Calculated properties

Co5Ti6 (space group Immm), constrained to the Co5Al6 lattice by DFT-HSE06 -> calculated band gap 0.00 eV
Sr4AuZn3 (space group Pmm2), -3% biaxial strain parallel to (001), zero out-of-plane strain by DFT-HSE06 -> calculated band gap 0.00 eV
Ag2CrS2F (space group P-3m1), ↑↑ spin arrangement by WC+U -> calculated band gap 0.27 eV
Cd5ZnSSe5 (space group P3m1) by DFT-r2SCAN -> calculated band gap 1.06 eV